transition-state theory on r²SCAN+rVV10 run on amorphous SiO2 with Si-bound CH3 groups at an areal density of 4.1 nm⁻², aniline adsorbed, in-plane cell area 1.45 nm², pressure of the gas 10 Pa (remark: not checked against measurements; one patch of a glass that a learned potential made; the slab may have a lower form) finished: log10 θ_eq of the intact molecule at 250 °C, neglecting reactions = -5.6
transition-state theory on rev-vdW-DF2//r²SCAN+rVV10 run on amorphous Si3N4 with 4.3 NH2 and 4.3 NH per nm², tetrakis(dimethylamido)hafnium adsorbed on a full inhibitor layer of methanesulfonic acid (bound by MeSO3H + NH2* → CH3SO3* + NH3; 3.4 per nm²), less one molecule per cell,, 1.16 nm² cell, gas at 10 Pa (remark: not checked against measurements; one patch of a glass that a learned potential made; the slab has a lower form; with estimated vibrations) finished: log10 θ_eq of the intact molecule at 250 °C, neglecting reactions = -13.4
transition-state theory on r²SCAN+rVV10 run on bare W(110) slab, trimethylaluminium adsorbed on a full inhibitor layer of bis(dimethylamino)dimethylsilane (bound by SiMe2(NMe2)2 → SiC4H12N* + C2H6N*; 1.3 per nm²), in-plane cell area 1.48 nm², pressure of the gas 10 Pa (remark: not checked against measurements; with estimated vibrations) finished: log10 θ_eq of the intact molecule at 250 °C, neglecting reactions = -7.2